Computed values

## titanium monoaluminide (space group P4/mmm), L10 structure, in compression along [110], other stresses relaxed
DFT-r2SCAN results
remark: past the first instability in r2SCAN
minimum Ti–Ti distance at maximum stress among atoms that are neighbors in the unstrained crystal: 1.97 Å
length of the longest original Ti–Ti bond at the stress maximum: 2.94 Å
minimum Al–Al distance at maximum stress among atoms that are neighbors in the unstrained crystal: 1.97 Å
length of the longest original Al–Al bond at the stress maximum: 2.94 Å
shortest Ti–Al bond length at peak stress among bonds present in the unstrained crystal: 2.88 Å
d_max(Ti–Al) at peak stress over pairs that are neighbors at zero strain: 2.88 Å

## the (10-16)[1-210] symmetric tilt grain boundary in hcp Ti
DFT-r2SCAN results
shortest Ti–Ti interatomic distance: 2.61 Å